Simulation summary

compound & symmetry & case & experimental value & functional & remark & result \\
\hline
tetragonal Al₃B₂Sb₅ & I-4m2 & -1.5% (001) biaxial strain & - & sX-LDA & - & calculated minimum direct band gap 0.490 eV \\
orthorhombic CH₃GeNO & Pnma & at 6 GPa & - & LDA & - & direction-averaged hole mass m_h (harmonic mean) 2.170 mₑ \\
monoclinic Li₂GaMnSe₄ & P2/m & ↑↓↑↓ spin stacking of (001) planes & - & N12 & - & net magnetization 0.00 μB per atom \\
rock-salt barium monosulfide & - & +0.8% (111) biaxial strain & unstrained BaS (B1, rock salt, Fm-3m): refractive index = 2.155 (at 589 nm) & G0W0+BSE & - & refractive index at 589 nm including excitonic effects 2.248 \\
TiCu3 & Pmmn & - & - & PBEsol & - & heat of formation -0.10 eV per atom \\
Sr3GeO & Pnma & -2.4% uniaxial strain along [010] & - & PBEsol & - & energy relative to the unstrained structure 4.204 meV per atom; σ (uniaxial, tension positive) -2.240 GPa \\
monoclinic PdFe₂Te₄ & C2/m & - & - & HSE06 & - & highest spin magnetic moment among all atomic sites 2.911 μB \\
Pt5Ni2 & I4/mmm & - & - & HSE06 & doubtful: the cells may be in different spin or electronic states, so their differences needn't come from the stated change & volume per atom 14.2 Å^3/atom \\